* β-Si3N4(0001) with 6.0 OH and 6.0 NH per nm², carrying the product of O-H* + MoO2Br2 → O-MoO2Br* + HBr, H2 adsorbed, 1.50 nm² cell: optB88-vdW//r2SCAN+rVV10 (remark: not checked against measurements; the reference surface relaxed to a lower form; the slab has a lower form) molecular adsorption energy (negative if bound) -0.09 eV
* pair of neutral Fe and Br atoms in vacuum, most stable electronic state found, plus sign indicates excess positive charge on the Br side: scalar-relativistic r2SCAN dipole moment (1.2 Å apart) -0.87 D, dipole moment (1.3 Å apart) -1.29 D, dipole moment (1.4 Å apart) -1.57 D, dipole moment (1.5 Å apart) -1.81 D, dipole moment (1.6 Å apart) -2.08 D, dipole moment (1.8 Å apart) -2.70 D
* (2×1)-reconstructed Si(100) surface with one Si–OH and one Si–H per dimer, all Si–OH on the same side of the row, C atom (in C11H24N3Zr; bonded to 3 H and N; C-N 1.47 Å; one of 4 alike) of reacted ZrCp(NMe2)3 (turned into C11H24N3Zr (with H from the slab, on O)), θ = 0.85 nm⁻²: r2SCAN ΔSCF on r2SCAN+rVV10 geometries (remark: not checked against measurements; other products may be lower) core-level C 1s binding-energy shift (relative to C bonded to 3 H and N in gaseous ZrCp(NMe2)3) -0.39 eV, initial-state part of the C 1s shift (relative to C bonded to 3 H and N in gaseous ZrCp(NMe2)3) 0.85 eV, final-state (screening) part of the C 1s shift (relative to C bonded to 3 H and N in gaseous ZrCp(NMe2)3) -1.24 eV
* bare (100)-oriented germanium surface with asymmetric dimers in a primitive (2×2) pattern, surface Ge atom (bonded to 3 Ge, and to Cl of the adsorbate; 0.5 Å below the adsorbate-free surface's top heavy atom) beside the adsorbed product of the step MoO2Cl2 → MoO2Cl* + Cl*, θ = 0.78 nm⁻²: r2SCAN on r2SCAN+rVV10 geometries (remark: the product may have lower forms) Bader charge of Ge (ground state) 0.45 e, Bader charge of Ge (with the core hole, counting its charge) 0.20 e
* Ru(tmm)(CO)3 adsorbed on Ru(0001) precovered with 10.1 O per nm², 1.59 nm² cell, tmm: trimethylenemethane: r2SCAN+rVV10//rev-vdW-DF2 (remark: the same calculation in rev-vdW-DF2 missed its lab check on clean surfaces; an adsorbed state may be short-lived) change in adsorption energy from the clean surface (positive if weaker) 1.96 eV
* amorphous SiO2 with 4.1 OH per nm², reaction O-H* + Si2Cl6 → O-Si(SiCl3)Cl2* + HCl at a full inhibitor layer of (dimethylamino)trimethylsilane (bound by SiMe3(NMe2) + H* → SiC3H9* + C2H7N; 2.8 per nm²), 1.45 nm² cell, gas at 10 Pa: transition-state theory on HSE06-D3(BJ)//r2SCAN+rVV10 (remark: not checked against measurements; one patch of a glass that a learned potential made; the slab has a lower form; with estimated vibrations) log10 of the net rate per site in s⁻¹, ignoring competing reactions (250 °C) -21.3, log10 of the net rate per site in s⁻¹, ignoring competing reactions (400 °C) -16.9, log10 of the net rate per site in s⁻¹, ignoring competing reactions (550 °C) -14.1
* Zr(NMe2)4 adsorbed on Ir(111), with a quarter layer of O in fcc hollows (2×2), associative (non-dissociative) adsorption at 0.98 nm⁻²: rev-vdW-DF2 (remark: not checked against measurements) adsorption energy (negative if bound) -3.24 eV
* the reaction AlH2(Cp)* → AlH(Cp)* + H* on Al-terminated γ-TiAl(110): harmonic transition-state theory on optB88-vdW//rev-vdW-DF2 (remark: the same calculation in rev-vdW-DF2 missed its lab check on barriers; the saddle has no imaginary mode on a rigid slab; the path may not begin at the reactant's pose) log10 of the backward rate constant in s⁻¹ (300 °C, per site at unit coverages) 8.2, log10 of the reaction probability per collision from the gas (300 °C) 0.0
* underdense amorphous InGaZnO4 of density 5.24 g/cm³, O atom (bonded to 1 In, 2 Ga and 1 Zn; 3.50 Å from the defect) at an O vacancy holding one H (charge +1; as H on metal; the missing O was bonded to 2 In and 1 Zn; nearest metals In at 2.0 Å, In at 2.1 Å, Zn at 2.2 Å, Zn at 3.1 Å and Ga at 3.2 Å): LAK on r2SCAN geometries (remark: such values missed their lab check; a learned potential made the glass) quadrupole coupling C_Q of ¹⁷O 4.23 MHz
* amorphous HfO2 surface bearing 6.7 OH groups per nm², tetrakis(dimethylamido)hafnium adsorbed on a full inhibitor layer of (diethylamino)trimethylsilane (bound by SiMe3(NEt2) + H* → SiC3H9* + C4H11N; 2.5 per nm²), less one molecule per cell,, surface cell area 1.19 nm²: transition-state theory on HSE06-D3(BJ)//r2SCAN+rVV10 (remark: not checked against measurements; one patch of a glass that a learned potential made; with estimated vibrations) Arrhenius activation energy of molecular desorption (250 °C) 1.14 eV, log10 of the rate constant of molecular desorption in s⁻¹ (150 °C) 5.5, log10 of the rate constant of molecular desorption in s⁻¹ (250 °C) 8.1, log10 of the rate constant of molecular desorption in s⁻¹ (350 °C) 9.9
* bare alpha-Al2O3 (0001), intact adsorbed iPrOH, θ = 0.73 nm⁻²: r2SCAN on r2SCAN+rVV10 geometries shift of the vacuum level by the adsorbate (relative to the adsorbate-free surface) -0.67 eV
* Si-doped polar orthorhombic HfO2 (Pca2₁) with Si on 6.25% of cation sites, film constrained in plane to the (001) net of the polar phase, biaxially strained by +2%, own lowest-energy orientation, alloy modeled by one Hf30Si2O64 SQS: r2SCAN+rVV10 effective coordination number of Si 5.3, mean bond length of Si 1.798 Å, effective coordination number of Hf 6.2, mean bond length of Hf 2.112 Å, effective coordination number of O 3.0, mean bond length of O 2.077 Å
* 2H-AlN, nitrogen vacancy defect, total magnetic moment 0 μB for q = -1 and 1 μB for q = -2: HISS (remark: the spin is unsure; a lower electronic state was found; the carrier changes its orbital on the way; such barriers missed their lab check, and real ones can be far lower) Marcus capture barrier (electron capture at charge -1) 0.04 eV
* electron-attachment-induced HCHO loss from gas-phase OCH2CF3 giving CF3⁻, parent molecule: 2,2,2-trifluoroethoxyl radical: PBE0-D3(BJ)//ωB97X-D3(BJ) (remark: not checked against measurements) thermochemical threshold energy at 0 K -0.57 eV
* SiI2CH3(ads) → SiICH3(ads) + I(ads) on Si-terminated tetragonal WSi2(112): r2SCAN+rVV10//rev-vdW-DF2 (remark: not checked against measurements) reaction energy (each species adsorbed separately) -0.57 eV
* elementary step Al(Me-AMD)I* → Al(Me-AMD)* + I* over the Al–Sc-terminated (111) surface of Al3Sc, Me-amd: N,N'-dimethylacetamidinate: rev-vdW-DF2 (remark: this method puts whole depositions too far uphill) reaction energy (each species adsorbed separately) 0.07 eV
* wet-etch step in which aqueous H3O⁺ breaks the Si-F bond of SiH2(SiH3)-F (a model cluster for silicon previously etched with a halogen) by acid hydrolysis, associative pathway, 3 additional explicit waters, etchant concentration 1 mol/L: ωB97M-V/C-PCM//B3LYP-D4 (remark: this method missed its lab check; probably too high, as the hydronium must stay beside the bond) Gibbs energy of the reactant complex relative to the separated reactants (25 °C) 41.9 kJ/mol, Gibbs energy of the intermediate relative to the separated reactants (adduct, 25 °C) 58.5 kJ/mol, Gibbs energy of the second transition state relative to the separated reactants (Si-F breaks and H transfer, 25 °C) 77.5 kJ/mol, Gibbs energy of the product complex relative to the separated reactants (25 °C) 76.4 kJ/mol
* clean (100) surface of TiN, dicarbonyl(cyclopentadienyl)cobalt adsorbed, surface cell area 1.16 nm²: r2SCAN+rVV10 (remark: the adsorbed molecule has a nearly broken bond) shortest distance from the molecule's Co to the surface's N 1.93 Å, shortest distance from the molecule's C to the surface's Ti 2.64 Å, elongation of the molecule's most stretched Co-C bond on adsorption 115 %, net Bader charge of the adsorbed molecule -1.03 e
* Rh [Fm-3m], Ta on Rh's site at the intrinsic stacking fault on (111): r2SCAN (remark: not checked against measurements) segregation energy (on the site nearest the fault plane, negative if bound) -0.177 eV
* a single Pt adatom at a close-packed step of Mo(110): transition-state theory on r2SCAN+rVV10 (remark: this method missed its lab check on barriers; the slab's magnetism may be an artefact) rate per path of descending the step by a hop (25 °C) 0.53 s⁻¹, rate per path of descending the step by a hop (100 °C) 160 s⁻¹, rate per path of descending the step by a hop (250 °C) 110000 s⁻¹, rate per path of descending the step by a hop (400 °C) 3.9e+06 s⁻¹
* wurtzite-structure GaN containing 16.7 at.% magnesium and 16.7 at.% titanium relative to total cations, zero external stress, random alloy modelled by one Ga32Mg8Ti8N48 SQS, no domain walls: PBEsol (remark: the same calculation in r2SCAN+rVV10 missed its lab check) piezoelectric constant d33 6.3 pm/V, piezoelectric constant d31 -2.7 pm/V, piezoelectric constant d15 -3.2 pm/V, piezoelectric constant d33,f of a clamped film (along c) 4.17 pm/V
* pair of neutral Be and Ru atoms in vacuum, most stable electronic state found, plus sign indicates excess positive charge on the Ru side: scalar-relativistic r2SCAN dipole moment (0.125 Å apart) 1.78 D, dipole moment (0.15 Å apart) 1.80 D, dipole moment (0.2 Å apart) 1.81 D, dipole moment (0.25 Å apart) 1.83 D, dipole moment (0.3 Å apart) 1.85 D, dipole moment (0.35 Å apart) 2.00 D
* CuCl(110), reaction Cu(CNCH3)* + Cl* → Cu vacancy + CuCl(CNCH3)(g) at a top Cu atom (originally bonded to 3 Cl), 1.60 nm² cell: ωB97M-V//r2SCAN+rVV10 (remark: not checked against measurements; the whole slab distorted, so it may not be the real surface) desorption energy of the etch product 2.11 eV
* one H2O molecule on free-standing monolayer h-BN with a triangular nine-atom hole (six B and three N) whose 9 rim atoms each carry one H, at the penetration transition state: r2SCAN+rVV10 (remark: the top lies outside the opening, and another way may avoid it) distance of its centre of mass from the sheet's mid-plane 2.11 Å, lateral distance of its centre of mass from the defect's centre 0.55 Å, angle between the line from the molecule's O to the mean of its H and the normal that points away from the sheet 31 degrees, Bader charge of the molecule 0.01 e, shortest distance from the molecule's O to the sheet's H 2.10 Å, longest O-H bond length in the molecule 0.966 Å